Calculated properties

indium titanium nitride In2Ti5N3 in R-3m, no. 166 / DFT (PBEsol) / shear modulus of elasticity 106 GPa / modulus of elasticity in tension 262 GPa
Ir3Zn8 intermetallic in C2/m, no. 12 / r2SCAN meta-GGA / shear modulus of elasticity 61 GPa / modulus of elasticity in tension 163 GPa
3R-molybdenum(IV) selenide / r2SCAN+rVV10 / shear modulus of elasticity 34 GPa / modulus of elasticity in tension 83 GPa
lanthanum yttrium manganese silicide LaY3Mn4Si4 in P4mm, no. 99 / r2SCAN meta-GGA / shear modulus of elasticity 58 GPa / modulus of elasticity in tension 140 GPa
V2SiO4 in Pnma, no. 62 / r2SCAN+U / shear modulus of elasticity 69 GPa / modulus of elasticity in tension 178 GPa
epsilon-Cu15Si4 / r2SCAN meta-GGA / shear modulus of elasticity 63 GPa / modulus of elasticity in tension 168 GPa
BiCd2VO6 in Cmc21 / r2SCAN meta-GGA / shear modulus of elasticity 32 GPa / modulus of elasticity in tension 86 GPa
scandium rhodium silicide ScRhSi2 in Pnma, no. 62 / r2SCAN+rVV10 / shear modulus of elasticity 97 GPa / modulus of elasticity in tension 240 GPa
NaCu(SO4)F in C2/c / r2SCAN+U / shear modulus of elasticity 27 GPa / modulus of elasticity in tension 70 GPa
Nb5S2 in I4/mmm / r2SCAN+D4 / shear modulus of elasticity 33 GPa / modulus of elasticity in tension 89 GPa
lithium mercury aluminum selenide LiHg2AlSe4 in I-4, no. 82 / r2SCAN+rVV10 / shear modulus of elasticity 16 GPa / modulus of elasticity in tension 44 GPa
GdNb2O6 in P-1 / r2SCAN+rVV10 / shear modulus of elasticity 56 GPa / modulus of elasticity in tension 147 GPa
Sm2SnI2 in R-3m / r2SCAN+rVV10 / shear modulus of elasticity 13 GPa / modulus of elasticity in tension 34 GPa
La4Pd5Cu2 in P2/m / r2SCAN meta-GGA / shear modulus of elasticity 24 GPa / modulus of elasticity in tension 66 GPa
Sc6As2S in P-62m, no. 189 / r2SCAN meta-GGA / shear modulus of elasticity 64 GPa / modulus of elasticity in tension 156 GPa
La4PdIn12 intermetallic in Im-3m, no. 229 / r2SCAN meta-GGA / shear modulus of elasticity 39 GPa / modulus of elasticity in tension 97 GPa
ordered NdTe0.5Se0.5 in R3m, no. 160 / r2SCAN+rVV10 / shear modulus of elasticity 39 GPa / modulus of elasticity in tension 99 GPa
HfZr2Si2 in P4/mbm / r2SCAN+rVV10 / shear modulus of elasticity 101 GPa / modulus of elasticity in tension 247 GPa
VCl3·6H2O in R-3c / r2SCAN+rVV10 / shear modulus of elasticity 6 GPa / modulus of elasticity in tension 18 GPa
BaCuBi intermetallic in P6_3/mmc, no. 194 / r2SCAN+rVV10 / shear modulus of elasticity 30 GPa / modulus of elasticity in tension 73 GPa
Bi2GeSe4 in R-3m / r2SCAN+rVV10 / shear modulus of elasticity 24 GPa / modulus of elasticity in tension 60 GPa
Tb2PdAg in P4/mmm / r2SCAN meta-GGA / shear modulus of elasticity 24 GPa / modulus of elasticity in tension 66 GPa
Mg2CoGa3 in Cmcm / r2SCAN meta-GGA / shear modulus of elasticity 46 GPa / modulus of elasticity in tension 117 GPa
CdCu2SiTeS3 in Cm, no. 8 / r2SCAN+rVV10 / shear modulus of elasticity 27 GPa / modulus of elasticity in tension 73 GPa
RbK3Se2O6 in P-3, no. 147 / r2SCAN+rVV10 / shear modulus of elasticity 12 GPa / modulus of elasticity in tension 33 GPa
half-Heusler MgCuSb in F-43m / r2SCAN+rVV10 / shear modulus of elasticity 45 GPa / modulus of elasticity in tension 113 GPa
Ca3Bi2O in Cmcm / r2SCAN+rVV10 / shear modulus of elasticity 26 GPa / modulus of elasticity in tension 65 GPa
zirconium niobium germanide Zr3Nb2Ge3 in P6_3/mcm, no. 193 / r2SCAN+rVV10 / shear modulus of elasticity 74 GPa / modulus of elasticity in tension 192 GPa
Rb5GdMo4O16 in P2/m / r2SCAN+U / shear modulus of elasticity 18 GPa / modulus of elasticity in tension 46 GPa
Mo2P3 in C2/m / r2SCAN meta-GGA / shear modulus of elasticity 96 GPa / modulus of elasticity in tension 228 GPa
scandium copper germanide Sc3Cu4Ge4 in Immm, no. 71 / r2SCAN+rVV10 / shear modulus of elasticity 74 GPa / modulus of elasticity in tension 185 GPa
cadmium tantalum oxide Cd3Ta2O8 in C2/c, no. 15 / r2SCAN meta-GGA / shear modulus of elasticity 32 GPa / modulus of elasticity in tension 85 GPa